Simulation summary

| Formula | Symmetry | Case | experimental value | Theory | Remark | Result |
|---|---|---|---|---|---|---|
| ordered Mg₀.₂₅Cd₀.₂₅Zn₀.₅S | P3m1, No. 156 | - | - | PET-MAD-S 1.6 (machine-learned potential) | - | volume per atom 21.8 A^3/atom |
| CuBiSCl₂ (100) | Cmcm, No. 63 | 8.0 Å film | - | HSEsol | - | valence band maximum below the vacuum level 6.36 eV |
| Ga₂O₃ | - | (100) thin film, about 12 Å thick, with Al for the outermost Ga | - | r²SCAN | - | CBM depth below vacuum 3.51 eV |
| ordered Mg₀.₅Zn₀.₅O | P3m1, No. 156 | - | Mg0.5Zn0.5O (alloy): band gap = 4.5 eV (film) | PBEsol+D3 | - | calculated largest energy gap near the Fermi level 1.673 eV; calculated HOMO-LUMO gap 1.673 eV |
| Cd2Zn2SiGeS8 | C2/m | - | - | HSE06 | doubtful | calculated largest energy gap near the Fermi level 0.966 eV |
| ordered TiSi₀.₅Ge₀.₅ | C2/m, No. 12 | point defect As_Si, 25% As | - | PW91 | - | density of states within about 0.4 eV of the Fermi energy 0.615 states/eV per atom |
| Ba₂TiSnO₆ | Fm3̄m, No. 225 | - | - | LDA | - | bulk modulus K 180 GPa |
| HfZrO4 | P21/m | (010) surface, 5.4 Å film | - | SevenNet-l3i5 (machine-learned potential) | - | surface energy σ 1.41 J/m2 |
| BiSb₅Se₃Te₆ | Cm, No. 8 | - | - | PET-OMAD-S+D3(BJ) (machine-learned potential) | - | bulk modulus K 47 GPa |
| AlIn5P2As3Sb | Cm | - | - | B3LYP | - | calculated energy gap 0.81 eV |
| ordered NaLiTe₀.₅Se₀.₅ (112̄0) | R3m, No. 160 | 4.7 Å film | - | HSE06@PBE | - | CBM depth below vacuum 1.84 eV |
| ordered Cd₀.₅Hg₀.₅Se₀.₅Te₀.₅ | R3m, No. 160 | point defect Al_Cd, 1 in 7 | - | RPBE | doubtful: it includes the strain energy of another functional's geometry | substitution energy E_sub -0.06 eV |